Simulation summary

According to PBE, Na7InO4 in C2/m has an enthalpy of formation of -0.9 eV per atom.
According to PBE+D3(BJ), SnMgO2 in P4/nmm has an enthalpy of formation of -1.9 eV per atom.
According to optB86b-vdW, HfSi7C8 in Pm (remark: doubtful: it includes the strain energy of another functional's geometry) has an enthalpy of formation of -0.2 eV per atom.
At the SevenNet-0 (machine-learned potential) level, Na4TeO5 in P-1 shows an enthalpy of formation of -1.6 eV per atom.
According to r2SCAN, Sn6Mn6Sc in P6/mmm (moments aligned ferromagnetically) (remark: doubtful: it includes the strain energy of another functional's geometry) has an enthalpy of formation of -0.1 eV per atom.
According to WC, LuLaO3 in P3m1 (remark: doubtful: it includes the strain energy of another functional's geometry) has an enthalpy of formation of -3.6 eV per atom.
At the LDA level, 1T-TiSSe (remark: doubtful: it includes the strain energy of another functional's geometry) shows an enthalpy of formation of -1.3 eV per atom.
According to PBE, Cs2Se in P6_3/mmc has an enthalpy of formation of -1.0 eV per atom.